Calculations on a substitutionally disordered alloy of AuAl₁.₄₇₆Ga₀.₅₂₄ [Fm3̄m] with r2SCAN yield a mean nearest neighbour distances (Au–Al) of 2.60 Å and a mean nearest neighbour distances (Au–Ga) of 2.63 Å.

With r2SCAN, we obtain for the CuGeO₃(022̄1) surface [R3̄] (terminated by Cu over O (out of CuO₂), O (out of GeO₂), O (out of GeO), Ge (out of GeO), GeO (out of GeO₂), O, CuO (out of CuO₂), Cu, O, O and GeO) a moment within spheres of topmost atoms (Cu) of 0.52 μB.

Calculations on the Sr₂Si₅N₈(100) surface [Pmn2₁] (terminated by a half-occupied layer of Si₂N₄ over Sr₂Si₃N₄, from the bulk band edges) with HSE06 yield an ionization energy of 6.1 eV.

With r2SCAN with HSE06 band edges, we obtain for Cl_O in cubic ZrOS (under the most favorable growth conditions for the defect) a formation energy with Fermi level at valence band top (charge +1) of -0.31 eV and a formation energy with Fermi level at valence band top (charge 0) of 2.98 eV.

With r2SCAN, we obtain for the (101) surface of Zn2MoO4(TeO3) [P21] (ending in O over OTe, MoO, 2 O, ZnO2 and Zn, from the bulk band edges) an ionization energy of 7.8 eV.

With r2SCAN, we obtain for the Li₂RhAl(100) surface [F4̄3m] (terminated by LiRh over LiAl) a work function of 3.5 eV.

Calculations on the N_Si-B_Si associate in Si with HSE06 yield a transition level above valence band (0/-1) of 0.97 eV and a transition level below conduction band (0/-1) of 0.17 eV.

With r2SCAN with HSE06 band edges, we obtain for K on Ba's site in BaSi(PO4)2 [C2/m] (remark: further charges may be stable) a zero phonon line (electron capture at charge 0) of 6.19 eV, a relaxation energy (electron capture at charge 0) of 1.29 eV, a mean phonon energy (electron capture at charge 0) of 87 meV, a lower bound on the Huang Rhys factor (electron capture at charge 0) of 14.9, a classical barrier to nonradiative capture (electron capture at charge 0) of 4.62 eV and an emission peak if radiative (electron capture at charge 0) of 4.89 eV.

With r2SCAN+rVV10, we obtain for the AgInSeS(111̄) surface [Cc] (terminated by S over In, from the bulk band edges) an electron affinity of 5.3 eV.

With HSE06, we obtain for vanadium incorporated on the gallium sublattice in AgGaSiSe₄ [I4̄] a transition level above valence band (+1/0) of 0.06 eV, a transition level below conduction band (+1/0) of 2.58 eV, a transition level above valence band (0/-1) of 1.61 eV and a transition level below conduction band (0/-1) of 1.03 eV.

Calculations on the Pt₈Al₂₁(100) surface [I4₁/a] (terminated by a half-occupied layer of Al over Al and Al) with r2SCAN yield a work function of 4.3 eV.

With r2SCAN with HSE06 band edges, we obtain for Hᵢ in Rb₂TbYO₄ [P3̄m1] (under the most favorable growth conditions for the defect) a formation energy with Fermi level in mid gap of 1.21 eV.

With r2SCAN+U+rVV10, we obtain for the In₂CrTiF₈(11̄1) surface [P1̄] (terminated by a half-occupied layer of In₂F₂ over F, F, F, CrTi, F, F, F and In₂F₂) an outer atoms move out from slab middle (F) of -0.17 Å and an outer atoms move out from slab middle (In) of -0.12 Å.

With r2SCAN, we obtain for the (10-10) surface of Co2Ga2Sn [P-3m1] (ending in half a plane of Sn over CoGa) a surface energy of 1.1 J/m2.

With r2SCAN, we obtain for the AlRhO₃(101̄0) surface [P6₃/mmc] (terminated by AlO₂ over Rh₂O₂) a surface energy of 2.0 J/m2.

With r2SCAN with HSE06 band edges, we obtain for Oᵢ in CaAg₂O₄ [I4₁/a] (μi fixed by the host's decomposition phases) a formation energy with Fermi level at valence band top (charge +1) of 1.10 eV and a formation energy with Fermi level at valence band top (charge 0) of 1.98 eV.

With r2SCAN, we obtain for the thortveitite-type In₂Si₂O₇(110) surface (terminated by 2 O over In) a surface energy of 1.1 J/m2.

With HSE06, we obtain for a substitutionally disordered alloy of Y₁.₇₉₂Sc₀.₂₀₈O₃ [Ia3̄] a calculated band gap of 5.7 eV.

Calculations on Sn_In in AgZn₂InS₄ [I4̄2m] (under the most favorable growth conditions for the defect) with r2SCAN with HSE06 band edges (remark: further charges may be stable) yield a formation energy with Fermi level in mid gap of 0.30 eV.

Calculations on the (10-10) surface of NiSc7Br12 [R-3] (ending in Br over Br, Br, Sc, Br, Sc, Br, ScBr and NiSc) with r2SCAN+rVV10 yield a tensile surface stress averaged over directions of 0.0 N/m.

With r2SCAN, we obtain for a pair of Ba_Y and Y_Ba antisite defects in BaY₂Zn₃ [P4/mmm] (charge: 0) an energy to exchange two nearby atoms of 1.22 eV.

Calculations on Oᵢ in RbYO₂ [R3̄m] with r2SCAN with HSE06 band edges (remark: further charges may be stable) yield a transition level above valence band (+1/0) of 0.92 eV, a transition level below conduction band (+1/0) of 4.24 eV, a transition level above valence band (0/-2) of 3.25 eV and a transition level below conduction band (0/-2) of 1.91 eV.

With r2SCAN+U, we obtain for CoTi2O2(PO4)2 [P21/c] a calculated least direct gap of 3.14 eV.

Calculations on neutral Va_Ge in melilite-type Sr₂ZnGe₂OS₆ (Ge-rich limit) with r2SCAN yield a change of net moment of 0.0 μB.

Calculations on Se_P in HgP₂ [P4₃2₁2] (Wyckoff site 8b, x = 0.02, y = 0.02, z = 0.63) with HSE06 yield a transition level above valence band (+1/-1) of 1.44 eV and a transition level below conduction band (+1/-1) of 0.37 eV.

With r2SCAN, we obtain for the SrAuZn₂Al(011) surface [Imm2] (terminated by Zn over Zn and Au) a work function of 4.0 eV.

Calculations on the MnPtS₄(100) surface [C2/m] (terminated by 2 S over MnPt, from the bulk band edges) with HSE06 yield an electron affinity of 5.2 eV.

With r2SCAN+U+rVV10, we obtain for Ti₂IBr₃ [Pmn2₁] a formation energy of -1.3 eV/atom.

With HSE06, we obtain for Va_O in alpha-NdB₃O₆ (Wyck. 8f, x/a = 0.11, y/b = 0.11, z/c = 0.71) (remark: 4f levels left out) a transition level above valence band (+2/0) of 3.81 eV, a transition level below conduction band (+2/0) of 3.57 eV, a transition level above valence band (0/-1) of 6.20 eV, a transition level below conduction band (0/-1) of 1.18 eV, a transition level above valence band (-1/-2) of 6.26 eV and a transition level below conduction band (-1/-2) of 1.12 eV.

Calculations on Wᵢ in Sc₆WO₁₂ [R3̄] with HSE06 (remark: further charges may be stable) yield a transition level above valence band (+6/+5) of 2.30 eV, a transition level below conduction band (+6/+5) of 2.36 eV, a transition level above valence band (+5/+4) of 2.49 eV, a transition level below conduction band (+5/+4) of 2.17 eV, a transition level above valence band (+4/+3) of 2.93 eV and a transition level below conduction band (+4/+3) of 1.73 eV.

With r2SCAN, we obtain for the (201) surface of Sc2Pt2In [P4/mbm] (ending in Pt over Sc) a tensile surface stress averaged over directions of 1.1 N/m.

Calculations on Be vacancy in BeS [R3m] (site 3a at 0 0 0.68, in the growth that favours it most) with r2SCAN with HSE06 band edges (remark: further charges may be stable) yield a formation energy with Fermi level in mid gap of 1.34 eV.